| compound | space group | method | r2SCAN gap with SOC [eV] |
|---|---|---|---|
| Rb4US5 | I4 | r²SCAN + spin-orbit coupling | 0.93 |